Computed values

1. B31 NiSi, uniaxially strained by -1% along [001]: r2SCAN longest Ni–X distance (X = first-shell neighbor) 2.667 angstrom, average Poisson strain 0.307 %
2. NbNi3 (space group Pmmn), -1% uniaxial strain along [010]: r2SCAN longest Ni–X distance (X = first-shell neighbor) 2.692 angstrom, average Poisson strain 0.284 %
3. Rh<sub>2</sub>Ni<sub>3</sub> (space group Immm), (100)-plane biaxial strain: -1%: r2SCAN longest Ni–X distance (X = first-shell neighbor) 2.627 angstrom, out-of-plane strain ε<sub>⊥</sub> for the (100) orientation 0.773 %
4. NiCuAg3 (space group Cm), at 4 GPa: r2SCAN longest Ni–X distance (X = first-shell neighbor) 2.786 angstrom, relative volume change -2.852 %
5. FeNi<sub>4</sub> (space group Immm): r2SCAN longest Ni–X distance (X = first-shell neighbor) 2.518 angstrom
6. TaNb<sub>3</sub>Ni<sub>2</sub> (space group Amm2), (100)-plane biaxial strain: -2.4%: r2SCAN longest Ni–X distance (X = first-shell neighbor) 2.769 angstrom, out-of-plane strain ε<sub>⊥</sub> for the (100) orientation 4.051 %